According to PBEsol, a neutral Sc-on-Pt antisite in ScHfPt [Pnma] (24-atom cell, from the pure elements) has an E_form of 4.5 eV.